crystal	space group	system	theory	remark	E_surf [J/m^2]
Sc2N (11-20) surface	P6_3mc	4.8 Å slab	DFT-r2SCAN	doubtful: the cells may differ in a second way, such as a distortion that only some of them made, so their differences needn't come from the stated change	1.80
Pt2NiCu3 (100) surface	C2/m	11.7 Å slab	DFT-r2SCAN	-	2.08
Y3ScIn4 (110) surface	P4/mmm	12.9 Å slab	AM05	doubtful: it includes the strain energy of another functional's geometry	1.07
calcium nitride bromide (11-20) surface	R-3m	5.5 Å slab	DFT-PBEsol	-	0.96
Zr4Zn2S	C2/m	(100) surface, 13.3 Å film	DFT-PBEsol	-	1.97
InGaS2	P21/m	(010) surface, 7.3 Å film	PET-OMAD-S (machine-learned potential)	-	0.27
silver metaborate (001) surface	C2/c	3.8 Å slab	r2SCAN+rVV10	doubtful: it includes the strain energy of another functional's geometry	0.69
HfTiAg2	P4mm	(110) surface, 7.1 Å film	rev-vdW-DF2	doubtful: it includes the strain energy of another functional's geometry	1.83
Na3Ba3PBi2 (10-10) surface	P-62m	7.2 Å slab	DFT-r2SCAN	-	0.63
Zr2Ge (10-10) surface	P-62m	12.8 Å slab	DFT-r2SCAN	-	1.96
BaLa2Co (11-20) surface	R-3m	4.0 Å slab	DFT-PBEsol	-	0.72
Ag2SiTe3 (010) surface	Cmc2_1	7.6 Å slab	DFT-HSE06	-	0.16
Mn3Sn (10-10) surface	P6_3/mmc	9.3 Å slab	DFT-r2SCAN	doubtful	1.01
trirutile WV2O6 (001) surface	-	4.3 Å slab	BEEF-vdW	doubtful: it includes the strain energy of another functional's geometry	1.41
NiAlGe (110) surface	F-43m	3.9 Å slab	DFT-PBEsol	-	1.49
Sc2RhGeSi	C2/m	(010) surface, 8.0 Å film	MACE-MPA-0 (machine-learned potential)	-	1.65